First-principles data

crystal	space group	system	theory	remark	surface formation energy [J/m^2]
(111)-oriented AlGa3Cu4Te8 surface	C2	-	r2SCAN+rVV10	-	0.56
(0001)-oriented Ca2SrPSI surface	P3m1	-	DFT-r2SCAN	-	0.33
(310)-oriented NbSnO4 surface	Cmmm	-	r2SCAN+rVV10	may be polar	0.79
Er6Cu2Al	Immm	(110) surface	DFT-r2SCAN	-	1.29